## baddeleyite (ZrO2), Al–Al complex (Al_Zr–Al_Zr), charge -2, atom: O with 1 Al at 1.92 Å and 2 Zr at 2.13 to 2.16 Å, 1.9 Å from the defect
DFT-r2SCAN results
O Bader charge q (ground state): -1.42 e
shift in the QTAIM atomic charge of O from its value in the defect-free crystal: -0.06 e

## α-cristobalite SiO2(101) with 4.9 Q³ silanols/nm², O atom (in CH3AlClO3; bonded to 2 O) of the adsorbed product of the step O-AlMeCl* + O3 → O-AlCl(CH2-OOOH)* (earlier: AlMe2Cl monomer binds at O-H and loses Me as CH4), θ = 0.61 nm⁻²
r2SCAN on r2SCAN+rVV10 geometries results
remark: the product may have lower forms; less sure, as electrons probably drifted into a level that the hole pulls down
q_Bader(O) with the core hole (hole charge included): 0.06 e
adsorbate Bader electron gain in the core-hole state (overstates charge transfer): 0.14